α-Al₂O₃ (0001) (hydroxylated, bridging OH: 15.3 nm⁻²), C atom (in C4FeO4; bonded to O and Fe; C-O 1.15 Å, C-Fe 1.79 Å; one of 2 alike) of the adsorbed product of the step Fe(CO)5 → Fe(CO)4* + CO, coverage 0.73 per nm²; r²SCAN ΔSCF on r²SCAN+rVV10 geometries (remark: not checked against measurements; the product may have lower forms); initial-state part of the C 1s shift (relative to C bonded to O and Fe in gaseous Fe(CO)5, a mean over 5 such atoms): -1.25 eV
hydroxylated monoclinic ZrO2(001), with 7.5 bridging OH per nm², C atom (in C2H3O2; bonded to 2 O and C) of reacted acetic acid (split into C2H3O2 (on Zr) and H (on O)), coverage 0.93 per nm²; r²SCAN ΔSCF on r²SCAN+rVV10 geometries (remark: not checked against measurements; other products may be lower); initial-state contribution to the C 1s core-level shift relative to C bonded to 2 O and C in gas-phase AcOH: -0.03 eV
clean Ge(100)-p(2×2) surface with asymmetric dimers, C atom (bonded to H, C and 2 Co) of intact adsorbed dicobalt hexacarbonyl tert-butylacetylene, coverage 0.78 per nm²; r²SCAN ΔSCF on r²SCAN+rVV10 geometries (remark: not checked against measurements; partly dissociated, with a bond stretched by over 18%); initial-state part of the C 1s shift (relative to C bonded to H, C and 2 Co in gaseous CCTBA): 0.29 eV